{"compound": "orthorhombic Li4Eu3Sb4", "space_group": "Immm", "method": "DFT-r2SCAN", "theoretical density [g/cc]": 5.92, "formation energy ΔEcp relative to the most competing phases [meV per atom]": -4, "cohesive energy [eV atom⁻¹]": 3.14, "density of states at the Fermi level [per eV per atom]": 0.35}
{"compound": "orthorhombic potassium tetrabromomercurate(II) (K2HgBr4)", "space_group": "Pbam", "method": "r²SCAN+rVV10", "bulk modulus B0 [GPa]": 20}
{"compound": "wurtzite indium mononitride", "method": "DFT-HSE06", "theoretical smallest direct band-gap energy Eg,dir [eV]": 0.67, "experiment": "band gap = 0.69 eV (wurtzite, 0 K)"}
{"compound": "SrMgZnN2", "space_group": "P-3m1", "method": "HSEsol", "mean atomic volume [Å³/atom]": 13.4}
{"compound": "cubic SrCu3Mn4O12", "space_group": "Im-3", "method": "DFT-r2SCAN", "theoretical smallest direct band-gap energy Eg,dir [eV]": 0.70}
{"compound": "monoclinic Pb5CuF12", "space_group": "C2/m", "method": "DFT-r2SCAN", "remark": "the magnetic order is undecided", "maximum local magnetic moment [Bohr magnetons]": 0.75, "μ0M [T]": 0.04, "E(lowest non-FM order) − E(FM) [meV per magnetic atom]": 0.0}
{"compound": "monoclinic ScZr2Br2Cl5", "space_group": "C2", "method": "r²SCAN+rVV10", "mean atomic volume [Å³/atom]": 25.4}
{"compound": "orthorhombic potassium iododichloride (KICl2)", "space_group": "Amm2", "method": "DFT-r2SCAN", "theoretical electronic band gap [eV]": 2.41}
{"compound": "tetragonal Zr2Pd2In", "space_group": "P4/mbm", "method": "DFT-r2SCAN", "E_form [eV atom⁻¹]": -0.72}
{"compound": "tetragonal BaPdGe2As", "space_group": "I4mm", "method": "DFT-r2SCAN", "theoretical density [g/cc]": 7.02, "cohesive energy [eV atom⁻¹]": 4.01, "density of states at the Fermi level [per eV per atom]": 0.21}
{"compound": "monoclinic Cs2P4O11", "space_group": "C2", "method": "DD-r²SCANH with spin-orbit coupling", "Eg^dir − Eg (DD-r2SCANH) [eV]": 0.00}
{"compound": "Zr4PtSi4", "space_group": "C2/m", "method": "DFT-r2SCAN", "B [GPa]": 163, "modulus of elasticity in shear [GPa]": 100, "tensile modulus [GPa]": 249}
{"compound": "rhombohedral NpCm2O5", "space_group": "R-3m", "method": "DFT-r2SCAN", "maximum local magnetic moment [Bohr magnetons]": 6.32, "μ0M [T]": 0.00, "E(lowest non-FM order) − E(FM) [meV per magnetic atom]": -16}
{"compound": "monoclinic Cs2NaMnBr6", "space_group": "C2/m", "method": "r²SCAN+U", "theoretical density [g/cc]": 3.96, "formation energy ΔEcp relative to the most competing phases [meV per atom]": 28}
{"compound": "monoclinic Ca2YI6", "space_group": "P2/m", "method": "r²SCAN+rVV10", "mass of iodine liberated in step 1 relative to initial sample mass [%]": 27.3}
{"compound": "tetragonal HfCuGe2", "space_group": "P4/nmm", "method": "DFT-r2SCAN", "theoretical density [g/cc]": 9.96, "formation energy ΔEcp relative to the most competing phases [meV per atom]": -3, "cohesive energy [eV atom⁻¹]": 4.92, "density of states at the Fermi level [per eV per atom]": 0.36}
{"compound": "tetragonal Li3Mn2Sn2", "space_group": "P4mm", "method": "DFT-r2SCAN", "E_form [eV atom⁻¹]": -0.24}
{"compound": "Cr23C6-type Co23B6", "method": "DFT-r2SCAN", "theoretical electronic band gap [eV]": 0.00}
{"compound": "rhombohedral ScSiTe3", "space_group": "R-3", "method": "r²SCAN+rVV10", "theoretical density [g/cc]": 4.96, "formation energy ΔEcp relative to the most competing phases [meV per atom]": -47, "cohesive energy [eV atom⁻¹]": 4.11}
{"compound": "monoclinic KH3PO4Cl", "space_group": "P2_1", "method": "r²SCAN+rVV10", "theoretical density [g/cc]": 2.06, "formation energy ΔEcp relative to the most competing phases [meV per atom]": 4, "cohesive energy [eV atom⁻¹]": 4.18}
{"compound": "monoclinic KHP2O6", "space_group": "C2", "method": "DFT-r2SCAN", "theoretical electronic band gap [eV]": 6.46}
{"compound": "O1-lithium titanium disulfide", "method": "DFT-r2SCAN", "theoretical density [g/cc]": 3.06, "formation energy ΔEcp relative to the most competing phases [meV per atom]": -36, "cohesive energy [eV atom⁻¹]": 4.68}
{"compound": "hexagonal rubidium trichloromanganate (RbMnCl3)", "space_group": "P6_3/mmc", "method": "r²SCAN with spin-orbit coupling in second variation", "orbital contribution μL to the moment of the most magnetic atom in r²SCAN [Bohr magnetons]": 0.001}
{"compound": "orthorhombic KNi2GeO6", "space_group": "Cmcm", "method": "r²SCAN+rVV10", "remark": "the magnetic order is undecided", "total magnetic moment per atom [Bohr magnetons per atom]": 0.10}